CeYRh2P2 (space group Pc) by HSE => calculated energy gap 0.00 eV
MgAgBi (space group F-43m) by GGA-PBEsol => calculated energy gap 0.00 eV
orthorhombic AlScCu2Sr2N2 (space group Imma) by HSE => calculated energy gap 0.00 eV
Y3Si, film with its surfaces parallel to the (010) planes, about 14 Å thick by GGA-PBEsol => calculated energy gap 0.00 eV
Ni2InGa2, (10-10) film, about 11 Å thick (on the ordered crystal's own axes), with Pb for the outermost Ga by r²SCAN => calculated energy gap 0.00 eV
orthorhombic V2Co4Si3Ge (space group Amm2) by HISS => calculated energy gap 0.00 eV
triclinic BiAlS2 (space group P-1) by HSE => calculated energy gap 0.00 eV
orthorhombic Cs2SiF2Br2Cl2 (space group Fmmm) by HSE => calculated energy gap 5.19 eV
GaNaO2, film with its surfaces parallel to the (010) planes, about 7 Å thick, with Ag for the outermost Na by GGA-PBEsol => calculated energy gap 1.02 eV
(010)-oriented orthorhombic ordered Sn0.25Si0.75 surface (space group Imm2), 13.2 Å film, hydrogen-capped by r²SCAN+rVV10 => calculated energy gap 0.50 eV
monoclinic V3SeS3 (space group Cm) by r²SCAN => calculated energy gap 0.00 eV
tetragonal RbCsH2Br4 (space group I422) by r²SCAN50 => calculated energy gap 8.19 eV